Computed values

We ran PBE0-D3(BJ) on r²SCAN+rVV10 geometries on the reaction Ge-Ge + H2 → Ge-H + H-Ge of one molecule with one Ge-Ge bond in GeSe glass (attack on Ge bonded to 2 Se and 1 Ge at one representative 2.72 Å bond, displacing Ge bonded to 2 Se and 2 Ge at 114°, 115° and 127° to the breaking bond) (remark: not checked against measurements; a learned potential made the glass) and found that its E(pre-reaction complex) − E(empty glass) − E(free molecule) is -0.07 eV.
We ran rev-vdW-DF2 on r²SCAN+rVV10 geometries on the reaction Si-O + HCl → Si-Cl + H-O of one molecule with one Si-O bond in Hf2Si2O5N2 glass (one site picked for a low-lying TS, d(Si–O) = 1.61 Å, ∠Si–O–Si = 176°, attacked Si bound to 3 O + 1 N, leaving O to 2 Si) (remark: not checked against measurements; a learned potential made the glass; the search is unsure in glasses with a metal) and found that its E(pre-reaction complex) − E(empty glass) − E(free molecule) is 0.28 eV.
We ran PBE0-D3(BJ) on r²SCAN+rVV10 geometries on the reaction Si-Si + HCl → Si-Cl + H-Si of one molecule with one Si-Si bond in non-crystalline SiOₓ of composition x = 1.75 (Si40O70 cell) (attack on Si bonded to 3 O and 1 Si at one representative 2.34 Å bond, displacing Si bonded to 3 O and 1 Si at 102°, 115° and 120° to the breaking bond) (remark: not checked against measurements; the glass is a bond-switching model) and found that its E(pre-reaction complex) − E(empty glass) − E(free molecule) is -0.21 eV.
We ran rev-vdW-DF2 on r²SCAN+rVV10 geometries on the reaction Si-N + HBr → Si-Br + H-N of one molecule with one Si-N bond in amorphous SiOCN network in which 11% of the atoms are hydrogen (simulation cell Si40O40N18C10H14) (at one 1.75 Å Si–N bond chosen for both a low-energy transition state and a low-energy product, with the attacked Si bonded to 2 O and 2 N and the leaving N bonded to 3 Si at 125° and 126° to the bond) (remark: not checked against measurements; the glass is a bond-switching model) and found that its E(pre-reaction complex) − E(empty glass) − E(free molecule) is -0.59 eV.
When the reaction Si-N + HCl → Si-Cl + H-N of one molecule with one Si-N bond in Si52N56H16 model of Si-rich a-SiN:H with 13% hydrogen content (at one 1.76 Å bond picked for a low product, with the attacked Si bonded to 1 H, 2 N and 1 Si, and the leaving N to 3 Si at angles of 119° and 125° to the bond) is calculated with PBE0-D3(BJ) on r²SCAN+rVV10 geometries (remark: not checked against measurements; the glass is a bond-switching model), the E(pre-reaction complex) − E(empty glass) − E(free molecule) is -0.43 eV.
When the reaction Si-O + HBr → Si-Br + H-O of one molecule with one Si-O bond in amorphous SiO2 with one OH group to six Si (modelled as Si36O75H6) (at one 1.64 Å bond picked for a low transition state, with the attacked Si bonded to 4 O, and the leaving O to 2 Si at an angle of 125° to the bond) is calculated with r²SCAN+rVV10 (remark: not checked against measurements; the glass is a bond-switching model), the E(pre-reaction complex) − E(empty glass) − E(free molecule) is -0.50 eV.
When the reaction Si-O + CH3OH → Si-OCH3 + H-O of one molecule with one Si-O bond in low-k organosilicate glass (SiCOH) with a 1:3 CH3:Si ratio (Si30C10O55H30 supercell) (local geometry of one site selected for a low transition state: Si–O 1.63 Å, Si–O–Si 126°, 4 O nearest neighbours at the attacked Si, 2 Si at the leaving O) is calculated with r²SCAN+rVV10 (remark: not checked against measurements; the glass is a bond-switching model), the E(pre-reaction complex) − E(empty glass) − E(free molecule) is -0.59 eV.
When the reaction Si-O + HCl → Si-Cl + H-O of one molecule with one Si-O bond in Al2SiO5 glass (at one 1.57 Å bond between the attacked Si (bonded to 4 O) and the leaving O (bonded to 1 Si and 1 Al, bond angle 134°), selected for its low transition state) is calculated with PBE0-D3(BJ) on r²SCAN+rVV10 geometries (remark: not checked against measurements; a learned potential made the glass; other bonds change too; the search is unsure in glasses with a metal; includes a lasting rearrangement of the glass), the E(pre-reaction complex) − E(empty glass) − E(free molecule) is 0.29 eV.